DFT results

Crystal & System & Method & Remark & Result \\
\hline
SiH$_2$I$_2$(ads) → SiH$_2$I(ads) + I(ads) on Si-terminated NiSi$_2$(111) at an I precoverage of 6.1 nm⁻² & periodic surface cell of 1.15 square nanometres & rev-vdW-DF2 & this method missed its lab check on clean surfaces' barriers & activation barrier from the adsorbed reactant 0.73 eV; reverse activation barrier from the separately adsorbed products 0.70 eV; energy of the transition state relative to the gas-phase reactant 0.22 eV \\
bare anatase TiO2(101) & Cl atom (bonded to Cl, and to Ti of the surface) of intact adsorbed Cl2, coverage 0.86 per nm² & HSE06 ΔSCF on r²SCAN+rVV10 geometries & its lab check passed, but had no case like this; less sure, as electrons probably drifted into a level that the hole pulls down & core-level Cl 2p3/2 binding energy (from the vacuum level of the adsorbate-free surface, calibrated to one measured line) 206.96 eV \\